Computed values

Crystal, Case, Theory, Remark, C_Q (e²qQ/h) of ¹⁷O [MHz]
amorphous InGaZnO4 of low density (4.75 g/cm³), "O atom (bonded to 1 In, 1 Ga and 1 Zn; 3.94 Å from the defect) at an O vacancy holding one H (charge +1; as H on metal; the missing O was bonded to 1 In, 2 Ga and 1 Zn; nearest metals Ga at 1.9 Å, Ga at 2.2 Å, In at 2.3 Å, Zn at 2.5 Å and Ga at 3.0 Å)", HSE06 on r2SCAN geometries, such values missed their lab check; a learned potential made the glass, 6.52